Calculated properties

Ag2CsPdRbTe3 in P2_1/m, (001) slab / r2SCAN (remark: on (001), next to Ag, Rb and Te) / barrier to splitting gaseous O2 in r2SCAN 0.23 eV / barrier to splitting adsorbed O2 in r2SCAN 0.61 eV / transition-state energy for splitting O2 in r2SCAN 0.23 eV / energy of O2's fragments side by side in r2SCAN -1.57 eV